Calculations on tetragonal LaC2 (I4/mmm) (r2SCAN structure) with r²SCAN + Boltzmann transport with a constant mean free path (remark: this method missed its lab check) yield a weak-field ordinary Hall coefficient at 295 K with the magnetic field along the a axis of -2.71 ×10⁻¹⁰ m³/C, an ordinary part of the weak-field Hall coefficient at 295 K for H//c (R_H < 0 if electron-like) of -2.80 ×10⁻¹⁰ m³/C and an orientationally averaged weak-field ordinary Hall coefficient at 295 K of -2.74 ×10⁻¹⁰ m³/C. With r²SCAN + Boltzmann transport with a constant relaxation time, we obtain for CaNiIn4 (Cmcm) (r2SCAN structure, axes a < c < b) (remark: this method missed its lab check on Hall coefficients for a constant mean free path) a weak-field ordinary Hall coefficient at 295 K with the magnetic field along the a axis of 0.335 ×10⁻¹⁰ m³/C, a low-field Hall coefficient R_0 for H ∥ b at T = 295 K of 0.715 ×10⁻¹⁰ m³/C, an ordinary part of the weak-field Hall coefficient at 295 K for H//c (R_H < 0 if electron-like) of 2.70 ×10⁻¹⁰ m³/C and an orientationally averaged weak-field ordinary Hall coefficient at 295 K of 1.25 ×10⁻¹⁰ m³/C.